MoOCl4* → MoCl4* + O* on Mo(110) precovered with 5.3 NH/nm², 1.12 nm² cell by harmonic transition-state theory on rev-vdW-DF2 (remark: this method missed its lab check on clean surfaces' barriers; the layer rearranges into a higher form than its reference, and a lower one may exist; may be too fast, as any rise to the separated fragments isn't counted) -> log₁₀ of the reaction probability per gas-surface collision at 300 °C, without blocking by the layer 0.0
the reaction Mo(CO)4* → Mo(CO)3* + CO* on Si-terminated hexagonal MoSi2(10-11) by optB88-vdW//rev-vdW-DF2 (remark: the same calculation in rev-vdW-DF2 missed its lab check) -> intrinsic activation energy of the surface step, from the adsorbed reactant 0.52 eV